Computed values

| Compound | Symmetry | System | Functional | Result |
|---|---|---|---|---|
| Mg2CdZnO4 | P4/mmm | +2% uniaxial strain along [110], other dimensions held | PBE | energy relative to the unstrained cell 3.146 meV/atom; uniaxial stress, positive in tension 4.770 GPa |
| Mg₆SiSnGe | #44 | +2.4% biaxial strain in the (010) plane, other dimensions held | PBE | energy relative to the unstrained cell 8.648 meV/atom; mean in-plane stress, positive in tension 2.560 GPa |
| In₂AsSb | #156 | +1% biaxial strain in the (0001) plane | SevenNet-l3i5 (machine-learned potential) | energy relative to the unstrained cell 1.451 meV/atom; mean in-plane stress, positive in tension 0.704 GPa |
| FeIrMn2 | Fm-3m | -1% uniaxial strain along [001] | SevenNet-l3i5 (machine-learned potential) | energy relative to the unstrained cell 0.672 meV/atom; uniaxial stress, positive in tension -1.667 GPa |
| aluminum trihydride | #58 | +1% uniaxial strain along [100] | RPBE | energy relative to the unstrained cell 0.022 meV/atom; uniaxial stress, positive in tension 0.762 GPa |
| Fe₃Co₅ | #25 | -1.6% biaxial strain in the (010) plane | PET-OMat-S (machine-learned potential) | energy relative to the unstrained cell 13.76 meV/atom; mean in-plane stress, positive in tension -14.10 GPa |
| MgCoO₂ | #47 | -1% biaxial strain in the (100) plane | rigid-ion Morse (force field) | energy relative to the unstrained cell 2.015 meV/atom; mean in-plane stress, positive in tension -3.427 GPa |
| B2 ScAl | - | +1.5% biaxial strain in the (111) plane | PET-OMAD-S (machine-learned potential) | energy relative to the unstrained cell 5.121 meV/atom; mean in-plane stress, positive in tension 2.847 GPa |
| Co₃Pd | #44 | -3% uniaxial strain along [100], other dimensions held | MEAM (force field) | energy relative to the unstrained cell 14.65 meV/atom; uniaxial stress, positive in tension -13.25 GPa |
| zirconium(III) chloride | #193 | -3.6% biaxial strain in the (10-10) plane | PBE+D3(BJ) | energy relative to the unstrained cell 15.89 meV/atom; mean in-plane stress, positive in tension -2.741 GPa |
| bismuth tellurium iodide | - | isolated sheet, -1% biaxial strain in its plane | PBEsol | energy relative to the unstrained cell 1.450 meV/atom; mean in-plane stress, positive in tension -0.382 N/m |
| ZrTi₇N₈ | #12 | +1% biaxial strain in the (001) plane, other dimensions held | PET-OMat-S (machine-learned potential) | energy relative to the unstrained cell 3.633 meV/atom; mean in-plane stress, positive in tension 5.741 GPa |
| Cu₂ZnSnO₄ | #164 | -0.5% biaxial strain in the (0001) plane | rigid-ion Morse (force field) | energy relative to the unstrained cell 0.470 meV/atom; mean in-plane stress, positive in tension -1.154 GPa |
| cubic BaTiO3 | Pm-3m | -3% biaxial strain in the (110) plane | SevenNet-0 (machine-learned potential) | energy relative to the unstrained cell 26.11 meV/atom; mean in-plane stress, positive in tension -11.14 GPa |
| ZrSi₃O₈ | #143 | +0.8% uniaxial strain along [0001] | rigid-ion Morse (force field) | energy relative to the unstrained cell 0.577 meV/atom; uniaxial stress, positive in tension 1.230 GPa |
| GaAlO₃ | #8 | -2.4% biaxial strain in the (100) plane | MACE-MPA-0 (machine-learned potential) | energy relative to the unstrained cell 10.18 meV/atom; mean in-plane stress, positive in tension -6.764 GPa |
| bismuth vanadium tetraoxide | #125 | -2% biaxial strain in the (001) plane | PBEsol | energy relative to the unstrained cell 5.149 meV/atom; mean in-plane stress, positive in tension -3.378 GPa |
| ZnMn₂Te₄ | #227 | +0.75% biaxial strain in the (111) plane | CHGNet 0.3.0 (machine-learned potential) | energy relative to the unstrained cell 0.268 meV/atom; mean in-plane stress, positive in tension 0.201 GPa |
| thortveitite-type magnesium diarsenate | - | -2% biaxial strain in the (001) plane | PBE | energy relative to the unstrained cell 4.776 meV/atom; mean in-plane stress, positive in tension -2.921 GPa |
| Pb2Sn2SeSTe2 | Pm | -0.5% biaxial strain in the (001) plane | PET-OMAD-S (machine-learned potential) | energy relative to the unstrained cell 0.245 meV/atom; mean in-plane stress, positive in tension -0.244 GPa |
| Ruddlesden–Popper Ba₃Zr₂O₇ | - | +3% shear strain between [110] and [001] | PBEsol | energy relative to the unstrained cell 2.453 meV/atom; shear stress 1.647 GPa |
| Co₇Pd₃ | #156 | +1% uniaxial strain along [1-100] | PET-OMat-S (machine-learned potential) | energy relative to the unstrained cell 0.859 meV/atom; uniaxial stress, positive in tension 2.208 GPa |
| Ru₃WO₈ | #148 | +0.8% biaxial strain in the (0001) plane | PET-OMAD-S (machine-learned potential) | energy relative to the unstrained cell 1.988 meV/atom; mean in-plane stress, positive in tension 4.066 GPa |
| 4H-carborundum | #186 | -3% uniaxial strain along [0001] | PBEsol | energy relative to the unstrained cell 16.26 meV/atom; uniaxial stress, positive in tension -16.77 GPa |